First-principles data

According to r2SCAN meta-GGA, an In atom (bonded to 5 O; to 6 O without the defect; 2.56 Å from the defect) at an O vacancy holding two H (charge +2; as one H on metal and a hydroxyl; the missing O was bonded to 1 In, 1 Ga and 1 Zn; nearest metals Zn at 1.7 Å, Ga at 2.0 Å, In at 2.8 Å, Zn at 3.3 Å and Zn at 3.3 Å) in amorphous indium gallium zinc oxide with an atomic ratio of In:Ga:Zn = 5:1:6 (remark: not checked against measurements; a learned potential made the glass; without the cell's charged background, about 0.2 eV higher per unit of positive charge; with the core hole its sign may differ) has an initial-state indium 1s core-electron binding energy minus its mean value in the film without defects of 0.15 eV and an initial-state In 1s core-level shift (CLS) from the same atom's binding energy in the pristine structure of 0.14 eV.

At the r2SCAN meta-GGA level, an In atom (bonded to 5 O; 3.65 Å from the defect) at an O vacancy holding one H (charge -1; as H on metal; the missing O was bonded to 3 In; nearest metals In at 2.1 Å, In at 2.1 Å, In at 3.1 Å, In at 3.6 Å and Ga at 3.7 Å) in amorphous indium gallium zinc oxide with an atomic ratio of In:Ga:Zn = 10:1:1 (remark: not checked against measurements; a learned potential made the glass; it may ionize in a larger cell; metals trap two of the electrons, and in HSE06 such forms are almost never as stable as charge +1; includes a lasting rearrangement of the glass; without the cell's charged background, about 0.2 eV higher per unit of positive charge; with the core hole its sign may differ) shows an initial-state indium 1s core-electron binding energy minus its mean value in the film without defects of 0.09 eV and an initial-state In 1s core-level shift (CLS) from the same atom's binding energy in the pristine structure of 0.02 eV.

According to r2SCAN meta-GGA, an In atom (bonded to 5 O; to 6 O without the defect; 2.42 Å from the defect) at an O vacancy (charge +2; the missing O was bonded to 1 In, 1 Ga and 2 Zn; nearest metals Zn at 2.2 Å, Zn at 2.4 Å, In at 2.4 Å, Ga at 3.0 Å and In at 3.6 Å) in amorphous form of InGaZnO4 (remark: not checked against measurements; a learned potential made the glass; includes a lasting rearrangement of the glass; without the cell's charged background, about 0.2 eV higher per unit of positive charge; with the core hole its sign may differ) has an initial-state indium 1s core-electron binding energy minus its mean value in the film without defects of 0.36 eV and an initial-state In 1s core-level shift (CLS) from the same atom's binding energy in the pristine structure of 0.23 eV.

At the r2SCAN meta-GGA level, an In atom (bonded to 5 O; 4.00 Å from the defect) at an O vacancy holding one H (charge -1; as H on metal; the missing O was bonded to 3 In; nearest metals In at 2.1 Å, In at 2.1 Å, In at 2.2 Å, Ga at 3.3 Å and In at 3.3 Å) in amorphous indium gallium zinc oxide with an atomic ratio of In:Ga:Zn = 2:1:2 (remark: not checked against measurements; a learned potential made the glass; metals trap two of the electrons, and in HSE06 such forms are almost never as stable as charge +1; without the cell's charged background, about 0.2 eV higher per unit of positive charge; with the core hole its sign may differ) shows an initial-state indium 1s core-electron binding energy minus its mean value in the film without defects of 0.34 eV and an initial-state In 1s core-level shift (CLS) from the same atom's binding energy in the pristine structure of 0.05 eV.

At the r2SCAN meta-GGA level, an In atom (with a share of the trapped electrons; neighbours O at 2.08, 2.11, 2.19 and 2.45 Å; nearest metal In at 2.73 Å; 3.54 Å from the defect) at interstitial H (charge -1; as a hydroxyl; nearest metals In at 2.6 Å, In at 2.7 Å, In at 2.8 Å, In at 2.9 Å and In at 3.0 Å) in amorphous form of In2O3 (remark: not checked against measurements; a learned potential made the glass; metals trap two of the electrons, and in HSE06 such forms are almost never as stable as charge +1; includes a lasting rearrangement of the glass; without the cell's charged background, about 0.2 eV higher per unit of positive charge; with the core hole its sign may differ) shows an initial-state indium 1s core-electron binding energy minus its mean value in the film without defects of 0.49 eV and an initial-state In 1s core-level shift (CLS) from the same atom's binding energy in the pristine structure of 0.22 eV.

According to r2SCAN meta-GGA, an In atom (bonded to 5 O; to 6 O without the defect; 3.02 Å from the defect) at interstitial H (charge -1; as H on metal; nearest metals In at 1.8 Å, In at 2.2 Å, Ga at 2.9 Å, In at 3.0 Å and Zn at 3.7 Å) in amorphous In-Ga-Zn oxide (In:Ga:Zn = 3:1:1) (remark: not checked against measurements; a learned potential made the glass; usually not the lowest form at this charge; includes a lasting rearrangement of the glass; without the cell's charged background, about 0.2 eV higher per unit of positive charge; with the core hole its sign may differ) has an initial-state indium 1s core-electron binding energy minus its mean value in the film without defects of 0.19 eV and an initial-state In 1s core-level shift (CLS) from the same atom's binding energy in the pristine structure of -0.03 eV.

At the r2SCAN meta-GGA level, an In atom (bonded to 4 O; 3.56 Å from the defect) at interstitial H (charge +1; as a hydroxyl; nearest metals Zn at 2.3 Å, In at 2.5 Å, Zn at 2.6 Å, In at 2.7 Å and Zn at 3.2 Å) in amorphous In-Ga-Zn oxide (In:Ga:Zn = 1:1:2) (remark: not checked against measurements; a learned potential made the glass; without the cell's charged background, about 0.2 eV higher per unit of positive charge; with the core hole its sign may differ) shows an initial-state indium 1s core-electron binding energy minus its mean value in the film without defects of 0.34 eV and an initial-state In 1s core-level shift (CLS) from the same atom's binding energy in the pristine structure of 0.09 eV.

According to r2SCAN meta-GGA, an In atom (bonded to 6 O; 2.57 Å from the defect) at interstitial H (charge +1; as a hydroxyl; nearest metals Zn at 2.3 Å, Zn at 2.6 Å, In at 2.6 Å, In at 2.6 Å and Ga at 2.8 Å) in amorphous In-Ga-Zn oxide (In:Ga:Zn = 5:1:3) (remark: not checked against measurements; a learned potential made the glass; without the cell's charged background, about 0.2 eV higher per unit of positive charge; with the core hole its sign may differ) has an initial-state indium 1s core-electron binding energy minus its mean value in the film without defects of -0.08 eV and an initial-state In 1s core-level shift (CLS) from the same atom's binding energy in the pristine structure of 0.17 eV.

At the r2SCAN meta-GGA level, an In atom (with a share of the trapped electrons; neighbours O at 2.14 and 2.43 Å; nearest metal Ga at 3.01 Å; 2.57 Å from the defect) at interstitial H (charge -1; as a hydroxyl; nearest metals Ga at 2.4 Å, Ga at 2.4 Å, In at 2.6 Å, In at 2.6 Å and Ga at 3.0 Å) in amorphous indium gallium zinc oxide with an atomic ratio of In:Ga:Zn = 1:3:2 (remark: not checked against measurements; a learned potential made the glass; it may ionize in a larger cell; metals trap two of the electrons, and in HSE06 such forms are almost never as stable as charge +1; without the cell's charged background, about 0.2 eV higher per unit of positive charge; with the core hole its sign may differ) shows an initial-state indium 1s core-electron binding energy minus its mean value in the film without defects of 0.03 eV and an initial-state In 1s core-level shift (CLS) from the same atom's binding energy in the pristine structure of -0.60 eV.

At the r2SCAN meta-GGA level, an In atom (bonded to 5 O; 2.66 Å from the defect) at an O vacancy holding two H (charge 0; as two H on metals; the missing O was bonded to 4 In; nearest metals In at 2.1 Å, In at 2.2 Å, In at 2.7 Å, In at 3.0 Å and In at 3.5 Å) in amorphous indium-zinc oxide (2:1 In:Zn) (remark: not checked against measurements; a learned potential made the glass; the structure isn't a minimum in HSE06; with the core hole its sign may differ) shows an initial-state indium 1s core-electron binding energy minus its mean value in the film without defects of 0.34 eV and an initial-state In 1s core-level shift (CLS) from the same atom's binding energy in the pristine structure of 0.39 eV.

According to r2SCAN meta-GGA, an In atom (bonded to 5 O and 1 H; to 5 O without the defect; 1.92 Å from the defect) at interstitial H (charge -1; as H on metal; nearest metals Zn at 1.6 Å, In at 1.9 Å, In at 2.4 Å, In at 3.1 Å and In at 3.2 Å) in amorphous indium gallium zinc oxide with an atomic ratio of In:Ga:Zn = 4:2:3 (remark: not checked against measurements; a learned potential made the glass; usually not the lowest form at this charge; includes a lasting rearrangement of the glass; without the cell's charged background, about 0.2 eV higher per unit of positive charge; with the core hole its sign may differ) has an initial-state indium 1s core-electron binding energy minus its mean value in the film without defects of -0.35 eV and an initial-state In 1s core-level shift (CLS) from the same atom's binding energy in the pristine structure of -0.13 eV.

At the r2SCAN meta-GGA level, an In atom (neighbours O at 2.06, 2.09, 2.12 and 2.30 Å; H at 1.85 Å; nearest metal Ga at 3.11 Å; 1.85 Å from the defect) at an O vacancy holding two H (charge 0; as two H on metals; the missing O was bonded to 4 In; nearest metals In at 1.9 Å, In at 2.4 Å, In at 2.6 Å, In at 3.5 Å and In at 3.6 Å) in amorphous indium gallium zinc oxide with an atomic ratio of In:Ga:Zn = 2:1:1 (remark: not checked against measurements; a learned potential made the glass; includes a lasting rearrangement of the glass; with the core hole its sign may differ) shows an initial-state indium 1s core-electron binding energy minus its mean value in the film without defects of 0.25 eV and an initial-state In 1s core-level shift (CLS) from the same atom's binding energy in the pristine structure of 0.39 eV.

According to r2SCAN meta-GGA, an In atom (bonded to 5 O; 2.57 Å from the defect) at interstitial H (charge +1; as a hydroxyl; nearest metals Zn at 2.5 Å, In at 2.6 Å, Ga at 2.7 Å, In at 2.8 Å and Zn at 2.9 Å) in amorphous indium gallium zinc oxide with an atomic ratio of In:Ga:Zn = 1:1:4 (remark: not checked against measurements; a learned potential made the glass; without the cell's charged background, about 0.2 eV higher per unit of positive charge; with the core hole its sign may differ) has an initial-state indium 1s core-electron binding energy minus its mean value in the film without defects of -0.03 eV and an initial-state In 1s core-level shift (CLS) from the same atom's binding energy in the pristine structure of -0.11 eV.

At the r2SCAN meta-GGA level, an In atom (bonded to 5 O; 3.19 Å from the defect) at an O vacancy (charge +2; the missing O was bonded to 4 In; nearest metals In at 2.3 Å, In at 2.3 Å, In at 2.5 Å, In at 3.0 Å and In at 3.2 Å) in amorphous indium-gallium oxide (3:1 In:Ga) (remark: not checked against measurements; a learned potential made the glass; includes a lasting rearrangement of the glass; without the cell's charged background, about 0.2 eV higher per unit of positive charge; with the core hole its sign may differ) shows an initial-state indium 1s core-electron binding energy minus its mean value in the film without defects of 0.21 eV and an initial-state In 1s core-level shift (CLS) from the same atom's binding energy in the pristine structure of 0.12 eV.

At the r2SCAN meta-GGA level, an In atom (bonded to 5 O; 3.41 Å from the defect) at interstitial H (charge +1; as a hydroxyl; nearest metals Ga at 2.4 Å, Zn at 2.8 Å, In at 2.8 Å, In at 3.4 Å and In at 3.5 Å) in amorphous In-Ga-Zn oxide (In:Ga:Zn = 2:3:1) (remark: not checked against measurements; a learned potential made the glass; without the cell's charged background, about 0.2 eV higher per unit of positive charge; with the core hole its sign may differ) shows an initial-state indium 1s core-electron binding energy minus its mean value in the film without defects of 0.03 eV and an initial-state In 1s core-level shift (CLS) from the same atom's binding energy in the pristine structure of 0.03 eV.

According to r2SCAN meta-GGA, an In atom (bonded to 5 O; to 4 O without the defect; 3.89 Å from the defect) at an O vacancy holding two H (charge +2; as one H on metal and a hydroxyl; the missing O was bonded to 4 In; nearest metals In at 2.1 Å, In at 2.2 Å, In at 2.3 Å, In at 2.7 Å and In at 3.6 Å) in amorphous indium gallium zinc oxide with an atomic ratio of In:Ga:Zn = 4:1:1 (remark: not checked against measurements; a learned potential made the glass; includes a lasting rearrangement of the glass; without the cell's charged background, about 0.2 eV higher per unit of positive charge; with the core hole its sign may differ) has an initial-state indium 1s core-electron binding energy minus its mean value in the film without defects of -0.20 eV and an initial-state In 1s core-level shift (CLS) from the same atom's binding energy in the pristine structure of -0.16 eV.

At the r2SCAN meta-GGA level, an In atom (with a share of the trapped electrons; neighbours O at 2.16, 2.17 and 2.18 Å; nearest metal Zn at 3.11 Å; 2.23 Å from the defect) at an O vacancy holding one H (charge -1; as H on metal; the missing O was bonded to 2 In and 1 Ga; nearest metals Ga at 1.8 Å, In at 2.2 Å, In at 2.4 Å, Ga at 3.4 Å and Zn at 3.5 Å) in amorphous indium gallium zinc oxide with an atomic ratio of In:Ga:Zn = 3:1:2 (remark: not checked against measurements; a learned potential made the glass; it may ionize in a larger cell; metals trap two of the electrons, and in HSE06 such forms are almost never as stable as charge +1; without the cell's charged background, about 0.2 eV higher per unit of positive charge; with the core hole its sign may differ) shows an initial-state indium 1s core-electron binding energy minus its mean value in the film without defects of -0.06 eV and an initial-state In 1s core-level shift (CLS) from the same atom's binding energy in the pristine structure of -0.43 eV.

At the r2SCAN meta-GGA level, an In atom (bonded to 6 O; 2.89 Å from the defect) at interstitial H (charge -1; as H on metal; nearest metals Zn at 1.6 Å, In at 1.9 Å, Ga at 2.8 Å, In at 2.9 Å and In at 2.9 Å) in amorphous indium gallium zinc oxide with an atomic ratio of In:Ga:Zn = 1:2:1 (remark: not checked against measurements; a learned potential made the glass; usually not the lowest form at this charge; without the cell's charged background, about 0.2 eV higher per unit of positive charge; with the core hole its sign may differ) shows an initial-state indium 1s core-electron binding energy minus its mean value in the film without defects of -0.13 eV and an initial-state In 1s core-level shift (CLS) from the same atom's binding energy in the pristine structure of -0.07 eV.

At the r2SCAN meta-GGA level, an In atom (bonded to 6 O; 3.13 Å from the defect) at interstitial H (charge -1; as H on metal; nearest metals Ga at 1.6 Å, Ga at 2.0 Å, Ga at 2.4 Å, In at 3.1 Å and Ga at 3.2 Å) in amorphous indium-gallium oxide (1:5 In:Ga) (remark: not checked against measurements; a learned potential made the glass; usually not the lowest form at this charge; without the cell's charged background, about 0.2 eV higher per unit of positive charge; with the core hole its sign may differ) shows an initial-state indium 1s core-electron binding energy minus its mean value in the film without defects of -0.75 eV and an initial-state In 1s core-level shift (CLS) from the same atom's binding energy in the pristine structure of -0.65 eV.